Calculated properties

## monoclinic ordered Rb0.5Cs0.5TlBr0.5Cl1.5 (space group Pm, #6)
r2SCAN results
mean atomic volume: 38 Å^3/atom

## Zn4N (space group Pm-3m)
LDA results
electronic DOS in a window of about ±0.4 eV centered on the Fermi energy: 0.328 states/eV per atom

## monoclinic Au2GeO3 (space group Cc, #9)
PBE0 results
calculated lowest direct bandgap: 2.450 eV

## cubic lead titanium fluoride (PbTiF6) (space group Fm-3m, #225), -3% strain applied along the [001] axis
MACE-MPA-0+D3(BJ) (machine-learned potential) results
mean atomic volume: 20 Å^3/atom